DFT results

[HISS] near-interface oxygen vacancy in a-SiO2/a-InGaZnO4, within a-SiO2, 5.6 Å beyond interface 1, first shell of 2 Si (remark: one site in one model; one charge is only metastable; a lower state of another sort isn't counted; not converged with the cell's size; the same calculation in HSE06 missed its lab check): thermodynamic transition level ε(+2/+1) relative to the valence band maximum of amorphous InGaZnO4 = 3.97 eV
[HISS] nitrogen substituting for oxygen together with added fluorine near the amorphous Al2O3/amorphous InGaZnO4 interface, at a depth of 2.5 Å in amorphous InGaZnO4 from interface 1 (remark: one site in one model; a metastable level in HSE06; the same calculation in HSE06 missed its lab check): thermodynamic transition level ε(0/-1) relative to the valence band maximum of amorphous InGaZnO4 = 2.06 eV